DFT results

With harmonic transition-state theory on optB88-vdW//rev-vdW-DF2, we obtain for Ir(CH2CHCH2)2* + H* → Ir(CH2CHCH2)* + CH3CHCH2* on the Si-terminated IrSi(011) surface (b < a < c) (remark: the same calculation in rev-vdW-DF2 missed its lab check on barriers; the saddle is only one stage's, and another may be higher; DFT didn't follow the whole path) a log₁₀(k1/s⁻¹), forward step, per site with θ = 1 for each adsorbed reactant, T = 200 °C of 3.7, a log₁₀(k1/s⁻¹), forward step, per site with θ = 1 for each adsorbed reactant, T = 300 °C of 5.6, a log₁₀(k1/s⁻¹), forward step, per site with θ = 1 for each adsorbed reactant, T = 400 °C of 6.9 and a log10 of the reverse rate constant in s⁻¹ at 300 °C, per site at unit coverages of 0.6.

With ωB97M-V//ωB97X-D3(BJ), we obtain for the gas-phase dissociative electron attachment e⁻ + RuH2F → RuHF + H⁻ (remark: not checked against measurements; a species has a lower, rearranged form; a ground state's spin is unsure) a thermochemical onset at 0 K of 1.69 eV.

With transition-state theory with Eckart tunneling on PW6B95-D3(BJ)//ωB97X-D3(BJ), we obtain for the ligand-exchange pathway from RhCl(CO)2 + SiH(CH3)3 to RhH(CO)2 + SiCl(CH3)3 in the gas phase (remark: not checked against measurements; overstated, as the saddle lies below the reactants) a base-10 logarithm of the limiting high-pressure rate constant k∞ in cm³ molecule⁻¹ s⁻¹ at 100 °C of -9.6, a base-10 logarithm of the limiting high-pressure rate constant k∞ in cm³ molecule⁻¹ s⁻¹ at 200 °C of -10.1, a base-10 logarithm of the limiting high-pressure rate constant k∞ in cm³ molecule⁻¹ s⁻¹ at 300 °C of -10.9 and a base-10 logarithm of the limiting high-pressure rate constant k∞ in cm³ molecule⁻¹ s⁻¹ at 400 °C of -11.5.

With r2SCAN-D4//ωB97X-D3(BJ), we obtain for the electron-induced loss of a singly charged bromine cation from gas-phase SiFBr leaving neutral SiF and 2 free electrons (remark: not checked against measurements) a thermochemical onset at 0 K of 15.79 eV.

Calculations on a F-for-O substitution complexed with a Zn-for-In substitution (F_O–Zn_In) in bixbyite In2O3 (charge 0, on the In site with 6 O at 2.13 to 2.23 Å, atom: O with 1 Zn at 2.04 Å and 3 In at 2.16 to 2.20 Å, 2.0 Å from the defect) with DFT (r2SCAN) yield an O Bader charge q (ground state) of -1.28 e and a Δq_Bader(O) relative to the pristine bulk of 0.01 e.

With r2SCAN+rVV10, we obtain for a Co atom (in C10H8Co; bonded to 10 C, and to Co of the surface) of reacted CoCp2 (split into C10H8Co (on Co) and 2 × H (on Co)) on bare Co(0001) slab (adsorbed at a surface density of 1.19 × 10¹⁴ per cm²) (remark: other products may be lower) a Co-C bond length (min) of 2.02 Å, a largest bonded Co–C distance of 2.13 Å, a bond distance r(Co–Co) to the surface of 2.90 Å and a z coordinate relative to the highest non-hydrogen atom of the slab without adsorbate of 3.2 Å.

With DFT (LDA), we obtain for (In, Nb)-codoped t-Hf0.5Zr0.5O2 (P42/nmc) with dopants on 12.5% and 12.5% of cation sites, respectively (no applied stress, one SQS realization with cell contents Hf12Zr12In4Nb4O64) (remark: not checked against measurements; the cell is held, and may deform if free) a mean electronic dielectric constant of 5.53.

Calculations on an F atom (in ClF2; bonded to Cl, and to In of the surface) of reacted ClF3 (split into ClF2 (on In and O) and F (on Zn)) on clean amorphous InGaZnO4 (adsorbed at a surface density of 0.86 × 10¹⁴ per cm²) with HSE06 ΔSCF on r2SCAN+rVV10 geometries (remark: not checked against measurements; one small patch, and a learned potential made the glass; other products may be lower; less sure, as electrons probably drifted into a level that the hole pulls down) yield a ΔBE(F 1s) relative to the site-averaged value for F bonded to Cl in gas-phase ClF3 of -2.20 eV.

With LAK on r2SCAN geometries, we obtain for a Zn atom (bonded to 4 O; 3.68 Å from the defect) at an O vacancy (charge 0; the missing O was bonded to 2 In and 2 Zn; nearest metals Zn at 1.6 Å, In at 1.7 Å, In at 2.4 Å, Zn at 2.4 Å and Zn at 3.7 Å) in amorphous oxide with a metal composition of In:Ga:Zn = 2:1:3 (remark: such values missed their lab check; a learned potential made the glass) a ⁶⁷Zn C_Q of 20.0 MHz.

With RPBE on rescaled rev-vdW-DF2 geometries, we obtain for Ag substituting for one Si atom in the outermost atomic layer of Si-terminated PtSi(011) (unit cell with b < a < c) (remark: the same calculation in rev-vdW-DF2 missed its lab check on pure metals; run without spin, though it may be magnetic) an Ag-for-Si substitution energy vs. solid silver and silicon of 0.41 eV and an impurity segregation energy, E(this site) − E(same site type 5.1 Å deep) of -0.80 eV.

With rev-vdW-DF2, we obtain for C2H2 on Ru(0001) an adsorption zero-point energy difference, adsorbed minus free state of 0.05 eV, a net Bader charge of the adsorbate of -0.65 e, an adsorption-induced work function change at a coverage of one adsorbate per 1.02 nm² of -0.41 eV and a maximum harmonic vibrational wavenumber of the adsorbate of 3000 cm⁻¹.

With r2SCAN+rVV10 with PBEsol's Born charges and ε∞, we obtain for Ba-substituted perovskite SrTiO3 (1 Ba on Sr sites per 4 formula units) ((110) film at -2% biaxial strain, space group Pmm2, pseudocubic axes a ≤ b, single domain at 0 K and fixed strain) (remark: this method missed its lab check; functionals disagree over twofold along one direction; functionals disagree on how polar it is; for one orientation of the dopants; the cell is polar, so this may be a frozen ferroelectric's response; its symmetry isn't settled; omits the quantum motion that keeps real SrTiO3 non-polar) a lowest principal value of the static dielectric constant κ of 107, an intermediate principal static dielectric constant of 112 and a largest eigenvalue of the static dielectric tensor of 113.

With r2SCAN+rVV10, we obtain for m-ZrO2 (space group P21/c) with uncompensated oxygen vacancies at 3.12% of oxygen sites (lattice-matched to the (001) plane of the polar phase at +2% biaxial strain, in its own lowest-energy orientation, Zr32O62 supercell) an effective coordination number of zirconium of 6.5, an average first-shell bond length of Zr of 2.139 Å, an effective coordination number of oxygen of 3.4 and an average first-shell bond length of O of 2.141 Å.

With LAK + Boltzmann transport with a constant mean free path, we obtain for monoclinic Ni2YB2 [C2/c] (r2SCAN-optimized geometry with lattice parameters b < c < a) (remark: not checked against measurements) a [ρ(B) − ρ(0)]/ρ(0) (orbital, B ⊥ J, mean of three axes, Bλ = 100 T nm) of 1.3 %, a [ρ(B) − ρ(0)]/ρ(0) (orbital, B ⊥ J, mean of three axes, Bλ = 1000 T nm) of 43 %, a longitudinal orbital MR (three-axis average, field × mean free path = 100 T nm) of 0.64 % and a longitudinal orbital MR (three-axis average, field × mean free path = 1000 T nm) of 17 %.

With scalar-relativistic r2SCAN, we obtain for the vanadium–iron neutral-atom pair in isolation (lowest-energy electronic state found) a ΔE from the lowest to the next-lowest electronic configuration found at R = 0.8 Å of 0.46 eV, a ΔE from the lowest to the next-lowest electronic configuration found at R = 0.9 Å of 0.41 eV, a ΔE from the lowest to the next-lowest electronic configuration found at R = 1 Å of 0.28 eV, a ΔE from the lowest to the next-lowest electronic configuration found at R = 1.1 Å of 0.03 eV, a ΔE from the lowest to the next-lowest electronic configuration found at R = 1.2 Å of 0.12 eV and a ΔE from the lowest to the next-lowest electronic configuration found at R = 1.3 Å of 0.01 eV.

With hybrid DFT (HSE06), we obtain for a F-for-O substitution complexed with the O vacancy (F_O–V_O) in m-ZrO2 (energetically preferred configuration in each charge state) (remark: not checked against measurements) a hydrostatic strain-induced shift in formation energy for charge state q = +1 at ΔV/V = -1.5%, with EF at the valence band maximum of -16 meV, a hydrostatic strain-induced shift in formation energy for charge state q = +1 at ΔV/V = +1.5%, with EF at the valence band maximum of -11 meV, an E_form(ε_biax = -2%) − E_form(ε_biax = 0), (001) plane, q = +1, EF = EV of -127 meV, an E_form(ε_biax = +2%) − E_form(ε_biax = 0), (001) plane, q = +1, EF = EV of -24 meV, a formation energy change ΔE_form at the VBM for defect charge +1 (uniaxial stress ∥ [100], -1% strain) of -27 meV and a formation energy change ΔE_form at the VBM for defect charge +1 (uniaxial stress ∥ [100], +1% strain) of 18 meV.

With r2SCAN+rVV10, we obtain for a surface Si atom (bonded to 3 O, and to Si of the adsorbate; 1.7 Å below the adsorbate-free surface's top heavy atom) beside reacted SiH2 (turned into H3OSi (with OH from the slab, on Si)) on (101) surface of α-cristobalite SiO2 with a single-silanol density of 4.9 nm⁻² (adsorbed at a surface density of 0.61 × 10¹⁴ per cm²) (remark: other products may be lower) an interatomic distance between bonded Si and O atoms of 1.63 Å and a Si–Si bond length to the adsorbate of 2.35 Å.

With harmonic transition-state theory on RPBE//rev-vdW-DF2, we obtain for splitting of chemisorbed CH3CHC into adsorbed CH2CHC and a hydrogen adatom on Si-terminated MoSi2(112) with the tetragonal structure (remark: the surface itself rearranges) a log₁₀ of the forward rate constant kf (s⁻¹) at 200 °C of 8.0, a log₁₀ of the forward rate constant kf (s⁻¹) at 300 °C of 8.9 and a log₁₀ of the forward rate constant kf (s⁻¹) at 400 °C of 9.5.

Calculations on ZnO (wurtzite), Mg content 50% of cation sites (zero stress, single Zn24Mg24O48 SQS, lowest-energy unconstrained switching path found, 48 f.u. reversed) with DFT (LDA) (remark: not checked against measurements; its saddle is one of uniform reversal) yield a polarisation switching barrier of 31.6 meV per formula unit.

Calculations on CoH on the Al/Co-terminated (110) surface of CoAl with optB88-vdW//rev-vdW-DF2 (remark: the same calculation in rev-vdW-DF2 missed its lab check) yield a reaction energy for formation from Co(s) and H2(g) of 0.61 eV.

Calculations on a single Mo adatom on Ta(110) with Pd in a quarter of its top layer with RPBE (remark: the same calculation in r2SCAN+rVV10 missed its lab check on metal adatoms; the added element's arrangement is assumed) yield an adsorption energy relative to the free atom (negative = bound) of -4.308 eV.

Calculations on the strontium–niobium neutral-atom pair in isolation (lowest-lying state found, measured from the free-atom dissociation limit) with scalar-relativistic CCSD(T) (remark: not checked against measurements) yield an energy relative to the separated atoms at R = 0.9 Å of 314.4 eV, an energy relative to the separated atoms at R = 1 Å of 203.8 eV, an energy relative to the separated atoms at R = 1.1 Å of 133.4 eV, an energy relative to the separated atoms at R = 1.2 Å of 87.69 eV, an energy relative to the separated atoms at R = 1.3 Å of 58.05 eV and an energy relative to the separated atoms at R = 1.4 Å of 38.58 eV.

With transition-state theory on r2SCAN+rVV10 (no better than guessing on published processes), we obtain for the initial uptake of bis(ethylcyclopentadienyl)ruthenium after the inhibitor benzenethiol (100 Pa; a layer with a one-molecule gap in each cell wherever it stays) on bare Cu(111) versus methylated amorphous SiO2 (a model of SiOCH), with 2.8 Si-CH3 and 1.4 OH per nm² (precursor gas at 10 Pa) (remark: this method missed its lab check on sticking probabilities; first steps on ideal surfaces, not a film's selectivity; one patch of a glass that a learned potential made; the slab may have a lower form; this approach missed its lab check on selectivity; uptake on Cu(111) may be too high; uptake on SiOCH may be too high) a log10 of the relative uptake rate on Cu(111) versus SiOCH at 250 °C of -5.1 and a log10 of the relative uptake rate on Cu(111) versus SiOCH at 350 °C of -5.0.

With r2SCAN+rVV10, we obtain for F-substituted hydroxylated β-Ga2O3(010) (2.9 OH/nm² replaced, out of 5.8 terminal and 5.8 bridging OH/nm²) (surface area of 1.37 nm² per cell) a vacuum level shift relative to the unmodified surface, referenced to the electrostatic potential deep in the slab of 0.77 eV.

Calculations on an m-HfO2 (001) slab in vacuum (P21/c, 6 cation layers) (double-sided H2O adsorption, 4 per side per 26 Å² cell) with PBEsol on r2SCAN+rVV10 geometries (remark: not checked against measurements) yield an energy with respect to the bulk monoclinic (P21/c) phase and isolated H2O at 0 K of -296.8 meV per cation.

Calculations on an isolated pair of neutral K and V atoms (lowest electronic state found) with scalar-relativistic r2SCAN yield a highest occupied molecular orbital (HOMO) energy at r = 1.8 Å of -2.96 eV, a highest occupied molecular orbital (HOMO) energy at r = 2 Å of -2.27 eV, a highest occupied molecular orbital (HOMO) energy at r = 2.2 Å of -2.08 eV, a highest occupied molecular orbital (HOMO) energy at r = 2.4 Å of -3.03 eV and a highest occupied molecular orbital (HOMO) energy at r = 2.6 Å of -2.93 eV.

Calculations on the reaction O-H* + Hf(NMe2)4 → O-Hf(NMe2)3* + HNMe2 (Hf(NMe2)4 = tetrakis(dimethylamido)hafnium) at a full inhibitor layer of (dimethylamino)trimethylsilane (bound by SiMe3(NMe2) + H* → SiC3H9* + C2H7N; 2.7 per nm²) on amorphous MoO3 with 4.1 OH per nm² (a model of molybdenum's native oxide) (1.46 nm² cell, gas at 10 Pa) with transition-state theory on rev-vdW-DF2//r2SCAN+rVV10 (remark: not checked against measurements; a surface atom is drawn up, over an unknown barrier; from a constrained structure, not a true saddle; its electronic state is in doubt; may be too low, as electrons probably enter the slab's coarsely sampled conduction band; one patch of a glass that a learned potential made; the top may be a constrained point on the way into the layer; with estimated vibrations) yield an Arrhenius activation energy of the surface reaction starting from the adsorbed state at 250 °C of 0.88 eV, a log10 of the surface reaction rate constant relative to the adsorbed state, k in s⁻¹, T = 250 °C of 3.3, a log10 of the backward rate constant (s⁻¹) at 250 °C of -0.4 and a decadic logarithm of the reaction probability per incident molecule at 250 °C of -10.3.

Calculations on an O atom (bonded to 1 In, 1 Ga and 2 Zn at 1.90 to 2.30 Å) in amorphous oxide with a metal composition of In:Ga:Zn = 1:1:2 (pristine, quenched model 6) with DFT (r2SCAN) (remark: such values missed their lab check; a learned potential made the glass) yield a ¹⁷O quadrupolar coupling constant C_Q of 4.06 MHz and a ηQ of 0.60.

Calculations on initially bare CoSi2(111), ending in a Si-Co-Si trilayer, after adsorbing 3.6 H per nm² (surface area of 1.10 nm² per cell) with r2SCAN+rVV10 yield an E_vac − EF of 4.99 eV and a work function shift with respect to the unmodified surface of -0.34 eV.

Calculations on a substitutional Zn dopant (Zn_Si) in diamond cubic Si (total magnetic moment 2 μB for q = 0 and 1 μB for q = -1) with hybrid DFT (HSE06) (remark: the spin is unsure) yield a ΔQ in the one-dimensional configuration coordinate diagram (0/-1) of 1.55 amu^½ Å and a largest shift in atomic position between the relaxed 0 and -1 charge states of 0.11 Å.

With r2SCAN with a full core hole, we obtain for an O atom (neighbours Ga at 1.82 Å (which has 4 O), Ga at 1.84 Å (4 O), Zn at 2.12 Å (4 O); 2.24 Å from the defect) at an O vacancy (charge +2; the missing O was bonded to 1 Ga and 3 Zn; nearest metals Zn at 1.9 Å, Zn at 2.4 Å, Ga at 2.8 Å, Zn at 3.0 Å and Zn at 3.1 Å) in amorphous oxide with a metal composition of In:Ga:Zn = 1:3:6 (broadened by 1 eV, energy scale aligned to the experimental peak of ZnO) (remark: such values missed their lab check; a learned potential made the glass) an O K-edge absorption threshold (taken at a cross-section of 0.25 Mb) of 532.28 eV, an E_centroid (O K-edge XAS, 528–548 eV) of 538.67 eV, a photon energy of the 1st of 3 absorption maxima at the oxygen K edge of 534.4 eV, an energy of the 2nd of 3 maxima in the oxygen K-edge X-ray absorption spectrum of 537.1 eV and a hν at O K-edge XAS peak 3 of 3 of 538.3 eV.

With ωB97M-V//ωB97X-D3(BJ), we obtain for SiF3(OSiH3) → SiF3 + SiH3O (gas phase) (remark: not checked against measurements) a bond dissociation energy D_0 of 6.19 eV.